DFT results

[GGA-PBEsol] Cd2BeSe2Te (P3m1, No. 156) (remark: doubtful): direction-averaged optical dielectric constant = 7.707, directionally averaged long-wavelength refractive index = 2.776
[GGA-PBEsol] rock-salt AgCl: direction-averaged optical dielectric constant = 5.471, directionally averaged long-wavelength refractive index = 2.339, refractive index difference n_e − n_o = 0.000; vs measured: electronic permittivity 4 (NaCl type, infrared reflectivity oscillator fit), refractive index 2 (infrared)
[GGA-PBEsol] CsMg4SbP2 (P4/mmm) (remark: doubtful): direction-averaged optical dielectric constant = 7.507, directionally averaged long-wavelength refractive index = 2.740
[GGA-PBEsol] AlInCu2O4 (P2/m, No. 10), at 3 gigapascals (remark: doubtful): direction-averaged optical dielectric constant = 5.521, directionally averaged long-wavelength refractive index = 2.350
[N12] C2H4N2NiSe4 (P21/c) (remark: doubtful): direction-averaged optical dielectric constant = 5.024, directionally averaged long-wavelength refractive index = 2.241
[GGA-PBEsol] CsNaLiSb (P21/m) (remark: doubtful): direction-averaged optical dielectric constant = 6.747, directionally averaged long-wavelength refractive index = 2.598